Calculated properties

LDA run on ThAl2 in Fd-3m, Ni substituting for Al, 1 in 16 finished: density of states within about 0.4 eV of the Fermi level = 0.866 states/eV per atom
r2SCAN run on AsNiSe in P2_13, cubic finished: density of states within about 0.4 eV of the Fermi level = 0.486 states/eV per atom